LaZnPO in No. 129 by PBE → volume 18.3 Å³ per atom